When interstitial H (charge +1; 3.3 Å into the 4H-SiC from the interface; nearest its centre are H at 0.0 Å, C at 1.1 Å and Si at 1.8 Å) in a stack of nitrided SiO2 on 4H-SiC(11-20) is calculated with PBEsol on HSE06 geometries (remark: atoms' shifts narrowly missed their lab check; one small model of the interface), the initial-state Si 2p binding-energy shift caused by the defect (mean over 2 atoms 2.6 Å from the defect's centre) is 0.48 eV, the initial-state C 1s binding-energy shift caused by the defect (one atom 2.7 Å from the defect's centre) is 0.52 eV, the initial-state Si 2p binding-energy shift caused by the defect (one atom 2.8 Å from the defect's centre) is 0.44 eV, the initial-state C 1s binding-energy shift caused by the defect (one atom 2.9 Å from the defect's centre) is 0.49 eV, the initial-state Si 2p binding-energy shift caused by the defect (one atom 3.0 Å from the defect's centre) is 1.01 eV and the initial-state C 1s binding-energy shift caused by the defect (one atom 3.1 Å from the defect's centre) is 0.61 eV.

When the complex formed by Ca replacing Al and a H interstitial in wurtzite AlN (charge +1, spin 1/2, about C1 symmetry, nucleus: N with 4 Al at 1.86 to 1.90 Å, 2.8 Å from the atom with the most spin) is calculated with r²SCAN on HSE06 geometries (remark: in a test radical the isotropic part was over 25% off the all-electron value), the isotropic ¹⁴N hyperfine coupling a is 5.11 MHz and the axial ¹⁴N hyperfine coupling b (A∥ = a + 2b) is 3.67 MHz.

When the etch step (*O)SiF(CH3)2 + HF(g) + H2O(g) → *OH + H2O(g) + SiF2(CH3)2(g) (HF breaking the last Si-O back bond, with H2O as the proton's relay) on α-cristobalite SiO2(101) at a single-silanol coverage of 4.9 groups/nm² (1.63 nm² cell) is calculated with r²SCAN+rVV10, the computed gap of the thin slab with its surface states (before the step) is 6.45 eV and the computed gap of the thin slab with its surface states (after the step, with any gaseous product gone) is 6.71 eV.

When Ni at the (20-21)[1-210] symmetric tilt grain boundary in hcp Ru (substituting for Ru, 1.39 solute atoms per nm²) is calculated with PBEsol + Landauer transport (remark: the same calculation in r2SCAN missed its lab check on pure metals' clean boundaries; may not be converged), the specific resistance added to the clean boundary's is 0.029 fΩ m², the specific resistance is 0.501 fΩ m², the mean electron reflection probability is 42.9 % and the Landauer conductance per area is 0.8545 ×10¹⁵ S/m².

When CH3CH2I(ads) on CH2CHCHCH2-precovered Mo(110) with a CH2CHCHCH2 areal density of 1.8 × 10^14 cm⁻² (1.12 nm² cell) is calculated with rev-vdW-DF2 (remark: the layer has a lower arrangement that the search missed), the net Bader charge on the adsorbate is -0.18 e, the work function change on adsorption is -0.43 eV and the highest harmonic wavenumber of the adsorbate is 3036 cm-1.

When the reaction Se-Se + HF → Se-F + H-Se of one molecule with one Se-Se bond in amorphous As2Se3 (at one 2.35 Å bond picked for a low transition state, for a low product and as typical, with the attacked Se bonded to 1 Se and 1 As, and the leaving Se to 1 Se and 1 As at an angle of 101° to the bond, with the molecule beside it, before it reacts) is calculated with r²SCAN+rVV10 (remark: a learned potential made the glass), the Bader charge of the attacked Se is -0.21 e, the Bader charge of the leaving Se is -0.21 e, the Bader charge of the molecule's F is -0.79 e and the Bader charge of the transferred H is 0.72 e.

When an In atom (bonded to 5 O at 2.10 to 2.20 Å) in In2O3 in the amorphous state (defect-free, quenched sample 6) is calculated with LAK on r²SCAN geometries (remark: such values missed their lab check, which had only other elements; a learned potential made the glass), the quadrupole coupling C_Q of ¹¹⁵In is -174 MHz.

When wurtzite-structure AlN with 6.25% cation-site occupancy by zirconium and 2.08% charge-compensating metal-site vacancies ((0001) film at -1% biaxial strain, one quasi-random Al44Zr3N48 cell, lowest unconstrained path found for polarization reversal in 48 formula units) is calculated with DFT-LDA (remark: not checked against measurements), the switching barrier is 78.6 meV per formula unit.